Calculated properties

When In2Al2P3Sb (Amm2) is calculated with GGA-PBEsol (remark: without LO-TO splitting), the highest phonon wavenumber at q = 0 (without LO–TO splitting) is 413 1/cm.
When Co3Rh (Pm-3m) (with the lattice vectors of Ir3Rh) is calculated with PET-OMat-S (machine-learned potential) (remark: without LO-TO splitting), the highest phonon wavenumber at q = 0 (without LO–TO splitting) is 114 1/cm.